DFT results

crystal  space group  system  method  result
Zn4Ag4Li  I4/mmm  -  DFT (r2SCAN)  elastic constant C33 118.0 GPa; elastic constant C44 51.83 GPa; Poisson's ratio (Hill average) 0.358; longitudinal speed of sound in a polycrystal 3.895 km/s; transverse speed of sound in a polycrystal 1.833 km/s; elastic Debye temperature 247.2 K
ReTi2SSe5  Cm  -  PBEsol+DMFT  theoretical band gap 0.0 eV
AuSbO2  R-3m  -2% biaxial strain in the (0001) plane  DFT (r2SCAN)  energy relative to the unstrained cell 5.007 meV/atom; mean in-plane stress, positive in tension -2.179 GPa
C8H26Al2N4  P-1  at 1.5 GPa  SevenNet-0+D3(BJ) (machine-learned potential)  volume 8 Å³/atom
C6HBr2N3O6  C2  -  rVV10  formation energy -0.1 eV/atom
Cd4SSe2Te  Amm2  at 2 GPa  hybrid DFT (HSE06)  theoretical band gap 1.1 eV
NiYGeSi  Cmcm  -  DFT (PBEsol)  density of states within about 0.2 eV of the Fermi level 0.365 states/eV per atom
In6ScY  P4/mmm  -  DFT (PBEsol)  formation energy -0.4 eV/atom